Si, O interstitial next to a substitutional In dopant (O_i–In_Si), charge 0, spin 1/2, about Cs symmetry, nucleus: Si with 4 Si at 2.35 to 2.36 Å, 5.82 Å from the atom with the most spin
functional: DD-PBE0 on HSE06 geometries
remark: the isotropic part lacks core polarization
isotropic part of the ²⁹Si hyperfine tensor: -15.5 MHz
b(²⁹Si) (A∥ = a + 2b): -5.09 MHz

β-SiC, C interstitial (C_i), 3C polytype, charge 0, spin 1, about D2d symmetry, nucleus: Si with 4 C at 1.85 to 1.89 Å, 4.37 Å from the atom with the most spin, mean of 8 alike
functional: DD-PBE0 on HSE06 geometries
remark: the isotropic part lacks core polarization
isotropic part of the ²⁹Si hyperfine tensor: -7.87 MHz
b(²⁹Si) (A∥ = a + 2b): -0.78 MHz

beta-Si3N4 (P63/m), vacancy of N next to a vacancy of Si, charge +1, spin 1, on the N site with 3 Si at a mean 1.73 Å, about C1 symmetry, nucleus: Si with 4 N at 1.69 to 1.74 Å, 1.69 Å from the atom with the most spin
functional: DD-PBE0 on HSE06 geometries
remark: the isotropic part lacks core polarization
isotropic part of the ²⁹Si hyperfine tensor: 12.3 MHz
b(²⁹Si) (A∥ = a + 2b): -1.39 MHz

α-quartz SiO2, Li interstitial next to a vacancy on the Si sublattice (Li_i–V_Si), charge -2, spin 1/2, about C1 symmetry, nucleus: Si with 4 O at 1.60 to 1.64 Å, 1.6 Å from the atom with the most spin
functional: DD-PBE0 on HSE06 geometries
remark: HSE06, which gave the structure, may spread the hole too far; the isotropic part lacks core polarization
isotropic part of the ²⁹Si hyperfine tensor: 36.4 MHz
b(²⁹Si) (A∥ = a + 2b): 1.23 MHz

sinoite (Si2N2O), Si-site Ti (TiSi), charge -2, spin 1, about C1 symmetry, nucleus: Si with 3 N at 1.64 to 1.76 Å and 1 O at 1.65 Å, 2.98 Å from the atom with the most spin, mean of 2 alike
functional: HSE
remark: this charge is never the stable one; the ground state is unsure; the isotropic part lacks core polarization
isotropic part of the ²⁹Si hyperfine tensor: -12.6 MHz
b(²⁹Si) (A∥ = a + 2b): 0.54 MHz